Within r²SCAN, ordered Mg7In0.5Ga0.5 (P4/mmm) is found to have an interband ε2 (0.5 eV) of 101, an interband ε2 (0.75 eV) of 86, an interband ε2 (1 eV) of 59, an interband ε2 (1.25 eV) of 43, an interband ε2 (1.5 eV) of 24 and an interband ε2 (2 eV) of 11.
Rb2MnFeCl6 (Immm) was studied in r2SCAN+U+rVV10 shifted to the HSE06 gap, where its refractive index at long wavelengths equals 1.79, its electronic permittivity equals 3.19, its refractive index at 589 nm equals 1.82, its Abbe number equals 33, its onset of direct absorption at 1 per μm equals 4.37 eV and its computed onset above band gap equals 0.79 eV.
CuMg30VO32 (Pmmm) was studied in r2SCAN+U, where its net moment equals 0.03 μB/atom.
NdPd2O4 (I4_1/a) was studied in r²SCAN, where its shear modulus equals 47.0 GPa, its Young's modulus equals 129 GPa, its Poisson ratio equals 0.37, its density equals 7.96 g/cm³, its hydrostatic bulk modulus equals 157 GPa and its universal anisotropy index equals 3.2.